Calculated properties

Within r2SCAN, La₃Co₂Zn₂(001) surface (C2/m, monoclinic) (outermost layer La, subsurface Zn) is found to have a μ_loc (topmost Co atoms) of 1.46 μ_B.
Within r2SCAN+rVV10, Ba₂VSe₄(001) surface (P2₁/m, monoclinic) (outermost layer Ba, subsurface Se) is found to have a μ_loc (topmost V atoms) of 0.80 μ_B.
EuCu₂Sn₂(001) surface (C2/m, monoclinic) (outermost layer Sn, subsurface Cu) was studied in r2SCAN, where its μ_loc (topmost Eu atoms) equals 6.82 μ_B.
The (100) surface of Fe2NiSi (F-43m) (ending in half a plane of FeSi over FeNi) was studied in r2SCAN, where its μ_loc (topmost Fe atoms) equals 3.13 μ_B and its μ_loc (topmost Ni atoms) equals 0.48 μ_B.
Ni₂Mn₃O₈(100) surface (C2/m, monoclinic) (outermost layer Ni, subsurface 4 O) was studied in r2SCAN+U, where its μ_loc (topmost Ni atoms) equals 1.54 μ_B and its μ_loc (topmost Mn atoms) equals 2.58 μ_B.
Cu₂UO₂(PO₄)₂(001) surface (C2/m, monoclinic) (outermost layer a half layer of Cu, subsurface O) was studied in r2SCAN, where its μ_loc (topmost Cu atoms) equals 0.62 μ_B.
double perovskite Ca₂CrTaO₆(101̄) surface (outermost layer 2 O, subsurface O) was studied in r2SCAN+U, where its μ_loc (topmost Cr atoms) equals 2.23 μ_B.
Within r2SCAN, the (10-12) surface of Ca6MnN5 (P63/mcm) (ending in Ca over N) is found to have a μ_loc (topmost Mn atoms) of 1.65 μ_B.
Within r2SCAN+U, Cs₂Ni(NO₃)₄(010) surface (P1̄, triclinic) (outermost layer O (out of 3 O), subsurface N, 2 O (out of 3 O) and O) is found to have a μ_loc (topmost Ni atoms) of 1.69 μ_B.
The (111) surface of Co2TiSi (Fm-3m) (ending in half a plane of Ti over Co) was studied in r2SCAN, where its μ_loc (topmost Co atoms) equals 0.98 μ_B.
ZrVAl(001) surface (Imma, orthorhombic) (outermost layer a half layer of V, subsurface Zr) was studied in r2SCAN, where its μ_loc (topmost V atoms) equals 1.94 μ_B.
MgMn(CO₃)₂(011̄2) surface (R3̄, rhombohedral) (outermost layer a half layer of O, subsurface a half layer of C₂O₂, a half layer of O and MgMn) was studied in r2SCAN+U, where its μ_loc (topmost Mn atoms) equals 4.25 μ_B.
CoInTiS₃(101̄) surface (P2₁/m, monoclinic) (outermost layer In, subsurface S) was studied in r2SCAN, where its μ_loc (topmost Co atoms) equals 1.71 μ_B.
Within r2SCAN, the (100) surface of ScCrO4 (I41/amd) (ending in O over ScCrO2) is found to have a μ_loc (topmost Cr atoms) of 0.63 μ_B.
BaCuV₂O₇(101) surface (Pnma, orthorhombic) (outermost layer 2 O, subsurface Cu, V, 2 O and 2 O) was studied in r2SCAN, where its μ_loc (topmost Cu atoms) equals 0.59 μ_B.
Within r2SCAN, Co₂VAl(111) surface (Fm3̄m, cubic) (outermost layer a half layer of Al, subsurface Co) is found to have a μ_loc (topmost Co atoms) of 1.35 μ_B.
Ti₂VAl₃(110) surface (Cmmm, orthorhombic) (outermost layer a half layer of V, subsurface Al) was studied in r2SCAN, where its μ_loc (topmost V atoms) equals 2.40 μ_B.
Within r2SCAN, Sr₂CuO₃(001) surface (Immm, orthorhombic) (outermost layer O, subsurface Sr) is found to have a μ_loc (topmost Cu atoms) of 0.44 μ_B.
A (001)-oriented surface of botallackite (Cu₂(OH)₃Cl) (outermost layer Cl, subsurface H) was studied in r2SCAN+rVV10, where its μ_loc (topmost Cu atoms) equals 0.69 μ_B.
NiPt₂O₆(0001) surface (P3̄1m, trigonal) (outermost layer a half layer of Ni, subsurface 3 O) was studied in r2SCAN, where its μ_loc (topmost Ni atoms) equals 1.49 μ_B.
Ti₄NiIr₃(101) surface (I4/mmm, tetragonal) (outermost layer a half layer of Ni, subsurface Ti) was studied in r2SCAN, where its μ_loc (topmost Ni atoms) equals 0.02 μ_B.
Within r2SCAN+rVV10, the (001) surface of EuGeS3 (P-1) (ending in 3 S over Eu) is found to have a μ_loc (topmost Eu atoms) of 6.85 μ_B.
Within r2SCAN, the (001) surface of CuV3O8 (P-1) (ending in half a plane of Cu over O) is found to have a μ_loc (topmost Cu atoms) of 0.01 μ_B and a μ_loc (topmost V atoms) of 0.03 μ_B.
Within r2SCAN+U, BaCaFeF₇(010) surface (P2/c, monoclinic) (outermost layer a half layer of F, subsurface 2 F) is found to have a μ_loc (topmost Fe atoms) of 4.00 μ_B.